DFT results

formula; case; functional; remark; result
N diffusion along the coherent interface of Rh(111) with Ru(0001); coincidence lattice with 1:1 surface cells, θ = 0°, ε(Ru) = -0.6%, -0.6%; RPBE; "the same calculation in r2SCAN missed its lab check; an idealized interface"; "N_i migration barrier, [-101] direction 1.11 eV; N_i migration barrier, [1-21] direction 1.11 eV"
intergranular diffusion of nitrogen along the Σ3(112)[1-10] symmetrical tilt boundary of bcc tantalum; -; RPBE; the same calculation in r2SCAN missed its lab check; "N_i migration barrier, [1-10] direction 1.84 eV; N_i migration barrier, [11-1] direction 1.82 eV"